Mg2 Mn1 O6 Sb1 in P1 by r2SCAN+U -> number of electrons in occupied 2p states per O atom 5.2, VBM-referenced center of mass of the occupied O 2p partial DOS -3.09 eV